Computed values

compound & case & functional & remark & result \\
\hline
the aqueous cleavage of the Al-N bond of AlCl2(H2O)-NH2 (a cluster model of AlN) by water & 3 further explicit waters, in pure water, hydrolysis & ωB97M-V/SMD//B3LYP-D4 & this method missed its lab check; includes the metal's uptake of water; the metal may hold too few waters & relative electronic energy of the pre-reactive complex (separated reactants set to zero) -63.6 kJ/mol; relative electronic energy of the Al–N cleavage transition state (separated reactants as zero) -4.6 kJ/mol; electronic energy of the post-reaction complex with respect to the separated reactants -64.9 kJ/mol \\
aqueous-phase oxidation of SiH$_{2}$-Si at its Si-Si bond (edge site, H-passivated Si10 cluster, (100) model) by H$_{2}$O$_{2}$ with HCl & 3 further explicit waters, etchant at 1 mol/L, its parts already together, one-step oxidation & ωB97M-V/SMD//B3LYP-D4 & this method missed its lab check & relative electronic energy of the pre-reactive complex (separated reactants set to zero) -23.4 kJ/mol; electronic energy of the transition state relative to the separated reactants (2 Si-O bonds form, Si-Si breaks, O-O breaks and 2 H transfers) 76.3 kJ/mol; electronic energy of the post-reaction complex with respect to the separated reactants -500.6 kJ/mol \\
SiH$_{3}$-SiH$_{3}$ silicon cluster model with its Si-Si bond oxidized by H$_{2}$O$_{2}$ in aqueous solution & 1 further explicit water, etchant at 1 mol/L, one-step oxidation & ωB97M-V/SMD//B3LYP-D4 & this method missed its lab check & relative electronic energy of the pre-reactive complex (separated reactants set to zero) -13.0 kJ/mol; electronic energy of the transition state relative to the separated reactants (2 Si-O bonds form, Si-Si breaks and O-O breaks) 90.7 kJ/mol; electronic energy of the post-reaction complex with respect to the separated reactants -524.0 kJ/mol \\
breaking of the Si-O bond in a cluster model of SiO$_{2}$, Si(OSiH$_{3}$)(OH)$_{2}$-OSiH$_{3}$, on reaction with OH⁻ in the aqueous phase & 6 further explicit waters, etchant at 1 mol/L, associative path & ωB97M-V/SMD//B3LYP-D4 & this method missed its lab check & relative electronic energy of the pre-reactive complex (separated reactants set to zero) -97.6 kJ/mol; electronic energy of TS1 (Si–O bond formation and H transfer) relative to the separated reactants -40.7 kJ/mol; electronic energy ΔE of the addition intermediate referenced to the free reactants -81.2 kJ/mol; electronic energy change from the isolated reactants to transition state 2 (Si-O bond dissociation) -54.1 kJ/mol; electronic energy of the post-reaction complex with respect to the separated reactants -90.2 kJ/mol \\
H$_{2}$O$_{2}$/NH$_{3}$ oxidation of the Si-Si bond in SiH(OSiH$_{3}$)(SiH$_{3}$)-SiH$_{3}$, a cluster model of the native oxide on silicon, in water & 3 further explicit waters, etchant at 1 mol/L, its parts already together, multistep oxidation & ωB97M-V/SMD//B3LYP-D4 & this method missed its lab check & relative electronic energy of the pre-reactive complex (separated reactants set to zero) -29.2 kJ/mol; electronic energy of TS1 (Si–O bond formation and H transfer) relative to the separated reactants -18.9 kJ/mol; electronic energy ΔE of the addition intermediate referenced to the free reactants -42.8 kJ/mol; ZPE-uncorrected electronic energy of TS2 relative to separated reactants, Si-O forming, Si-Si and O-O breaking plus H transfer -20.3 kJ/mol; electronic energy of the post-reaction complex with respect to the separated reactants -574.7 kJ/mol \\
the aqueous cleavage of the Si-H bond of SiH(SiH3)2-H (a cluster model of silicon) by F⁻ & 6 further explicit waters, etchant at 1 mol/L, associative path & ωB97M-V/SMD//B3LYP-D4 & this method missed its lab check & relative electronic energy of the pre-reactive complex (separated reactants set to zero) -23.9 kJ/mol; electronic energy of the first saddle point (Si–F bond formation) measured from the separated reactants 4.6 kJ/mol; electronic energy ΔE of the addition intermediate referenced to the free reactants 0.5 kJ/mol; electronic energy change from the separated reactants to the second transition state, in which the Si–H bond is cleaved and H is transferred 60.3 kJ/mol; electronic energy of the post-reaction complex with respect to the separated reactants -45.3 kJ/mol \\
OH⁻-mediated Si–Ge bond breaking with N(CH$_{3}$)$_{4}$⁺ participation in the SiGe model compound SiH$_{3}$-GeH$_{3}$ in water & 3 further explicit waters, etchant at 1 mol/L, its parts already together, associative path & ωB97M-V/SMD//B3LYP-D4 & this method missed its lab check & relative electronic energy of the pre-reactive complex (separated reactants set to zero) -23.1 kJ/mol; electronic energy of the first saddle point (Si–O bond formation) measured from the separated reactants -15.9 kJ/mol; electronic energy of formation of the first intermediate (adduct) from the isolated reactants -41.7 kJ/mol; INT2 electronic energy relative to infinitely separated reactants (bond broken, new substituent on the central atom) -56.6 kJ/mol; electronic energy of the hydrogen-transfer transition state (TS3) referenced to the infinitely separated reactants -32.2 kJ/mol; electronic energy of the post-reaction complex with respect to the separated reactants -115.6 kJ/mol \\
the aqueous cleavage of the Si-Ge bond of SiH2(OH)-GeH3 (a cluster model of SiGe) by HF with H3O⁺ & 3 further explicit waters, etchant at 1 mol/L, its parts already together, associative path & ωB97M-V/SMD//B3LYP-D4 & this method missed its lab check & relative electronic energy of the pre-reactive complex (separated reactants set to zero) -36.6 kJ/mol; electronic energy of TS1 (Si–F bond formation and H transfer) relative to the separated reactants -0.1 kJ/mol; electronic energy ΔE of the addition intermediate referenced to the free reactants -6.3 kJ/mol; ΔE$_{el}$(TS2, Si–Ge cleavage + 2 H transfers) vs. separated reactants 26.7 kJ/mol; electronic energy of the post-reaction complex with respect to the separated reactants -141.8 kJ/mol \\
the aqueous oxidation of the Si-Si bond of SiH2F-SiH3 (a cluster model of silicon) by H2O2 with F⁻ & 3 further explicit waters, etchant at 1 mol/L, its parts already together, multistep oxidation & ωB97M-V/SMD//B3LYP-D4 & this method missed its lab check & relative electronic energy of the pre-reactive complex (separated reactants set to zero) -32.4 kJ/mol; electronic energy ΔE of the addition intermediate referenced to the free reactants -34.0 kJ/mol; electronic energy of the second transition state relative to the separated reactants (Si-O forms, Si-Si breaks, O-O breaks and 2 H transfers) 13.1 kJ/mol; electronic energy of the post-reaction complex with respect to the separated reactants -605.8 kJ/mol \\
Al–O bond cleavage in Al(OH)$_{2}$(H$_{2}$O)-OAl(OH)$_{2}$(H$_{2}$O) (Al$_{2}$O$_{3}$ cluster model) by acetic acid in aqueous solution & 3 further explicit waters, etchant at 1 mol/L, a path on which the metal first binds the new group & ωB97M-V/SMD//B3LYP-D4 & this method missed its lab check; includes the metal's uptake of water; the metal may hold too few waters; forms with a further bridge, which can be much lower, were left out & relative electronic energy of the pre-reactive complex (separated reactants set to zero) -112.1 kJ/mol; electronic energy of the first saddle point (Al–O bond formation) measured from the separated reactants -96.1 kJ/mol; electronic energy change from the isolated reactants to transition state 2 (Al-O bond dissociation) -73.9 kJ/mol; electronic energy of the post-reaction complex with respect to the separated reactants -109.3 kJ/mol \\
Si–N bond cleavage in Si(OH)$_{3}$-NHSiH$_{3}$ (silicon nitride cluster model) via acid hydrolysis with aqueous H$_{3}$O⁺ & 2 further explicit waters, etchant at 1 mol/L, associative path & ωB97M-V/SMD//B3LYP-D4 & this method missed its lab check & relative electronic energy of the pre-reactive complex (separated reactants set to zero) -49.3 kJ/mol; electronic energy of the first saddle point (Si–O bond formation) measured from the separated reactants -38.9 kJ/mol; electronic energy ΔE of the addition intermediate referenced to the free reactants -58.9 kJ/mol; ΔE(TS2, Si–N cleavage + H transfer) vs. separated reactants -28.6 kJ/mol; electronic energy of the post-reaction complex with respect to the separated reactants -107.1 kJ/mol \\
the aqueous cleavage of the Ti-N bond of Ti(OH)3-NHTi(OH)3 (a cluster model of the oxidised surface of a nitride of Ti) by HBr & 3 further explicit waters, etchant at 1 mol/L, its parts already together, a path on which the metal first binds the new group & ωB97M-V/SMD//B3LYP-D4 & this method missed its lab check; includes the metal's uptake of water; the metal may hold too few waters; forms with a further bridge, which can be much lower, were left out & relative electronic energy of the pre-reactive complex (separated reactants set to zero) -139.2 kJ/mol; electronic energy of the first saddle point (Ti–Br bond formation) measured from the separated reactants -112.0 kJ/mol; E$_{el}$(intermediate) − E$_{el}$(separated reactants) with the bond intact and a new non-H2O ligand on the metal -128.9 kJ/mol; electronic energy of the post-reaction complex with respect to the separated reactants -175.3 kJ/mol \\
OH⁻ attack, with N(CH$_{3}$)$_{4}$⁺ present, on the B-O bond of the BSG cluster B(OH)F-OSi(OH)$_{3}$ in water & 3 further explicit waters, etchant at 1 mol/L, its parts already together, associative path & ωB97M-V/SMD//B3LYP-D4 & this method missed its lab check & relative electronic energy of the pre-reactive complex (separated reactants set to zero) -103.8 kJ/mol; electronic energy of TS1 (B–O bond formation and H transfer) relative to the separated reactants -89.0 kJ/mol; electronic energy ΔE of the addition intermediate referenced to the free reactants -152.1 kJ/mol; electronic energy change from the isolated reactants to transition state 2 (B-O bond dissociation) -88.1 kJ/mol; electronic energy of the post-reaction complex with respect to the separated reactants -109.3 kJ/mol \\
the aqueous cleavage of the Ge-O bond of Ge(OH)3-OGe(OH)3 (a cluster model of GeO2) by water & 6 further explicit waters, in pure water, associative path & ωB97M-V/SMD//B3LYP-D4 & this method missed its lab check & relative electronic energy of the pre-reactive complex (separated reactants set to zero) -78.8 kJ/mol; electronic energy of the first saddle point (Ge–O bond formation) measured from the separated reactants -68.2 kJ/mol; electronic energy of formation of the first intermediate (adduct) from the isolated reactants -70.1 kJ/mol; TS2 electronic energy (H transfer, vs. free reactants) -42.9 kJ/mol; electronic energy change on forming the second intermediate (an adduct) from the isolated reactants -42.0 kJ/mol; electronic energy of the hydrogen-transfer transition state (TS3) referenced to the infinitely separated reactants -38.4 kJ/mol \\
Sc–O bond cleavage in the scandium silicate cluster model Sc(OH)$_{2}$(H$_{2}$O)–OSi(OH)$_{3}$ by aqueous H$_{2}$O$_{2}$ with the reagent's O–O bond left intact & 3 further explicit waters, etchant at 1 mol/L, a path on which the metal first binds the new group & ωB97M-V/SMD//B3LYP-D4 & this method missed its lab check; includes the metal's uptake of water; the metal may hold too few waters; forms with a further bridge, which can be much lower, were left out & relative electronic energy of the pre-reactive complex (separated reactants set to zero) -127.9 kJ/mol; electronic energy of the first saddle point (Sc–O bond formation) measured from the separated reactants -97.4 kJ/mol; electronic energy of INT1 (scissile bond intact, new group other than water bound to the metal) relative to the isolated reactants -115.3 kJ/mol; electronic energy of the second transition state (2 hydrogen transfers) with respect to the isolated reactants -86.6 kJ/mol; ΔE$_{el}$ of INT2 vs. separated reactants (scissile bond intact, new non-aqua ligand on the metal) -135.1 kJ/mol; electronic energy of the third transition state (2 hydrogen transfers) with respect to the isolated reactants -87.1 kJ/mol \\
Si(SiH$_{3}$)(SnH$_{3}$)(OH)-SiH$_{3}$ + H$_{2}$O$_{2}$ reaction in water (Si-Si bond oxidation, SiGeSn cluster model) & 3 further explicit waters, etchant at 1 mol/L, multistep oxidation & ωB97M-V/SMD//B3LYP-D4 & this method missed its lab check & relative electronic energy of the pre-reactive complex (separated reactants set to zero) -40.9 kJ/mol; electronic energy of TS1 (Si–O bond formation and H transfer) relative to the separated reactants 13.2 kJ/mol; electronic energy ΔE of the addition intermediate referenced to the free reactants 7.2 kJ/mol; electronic energy of the second transition state relative to the separated reactants (Si-O forms, Si-Si breaks, O-O breaks and 2 H transfers) 50.9 kJ/mol; electronic energy of the post-reaction complex with respect to the separated reactants -561.5 kJ/mol \\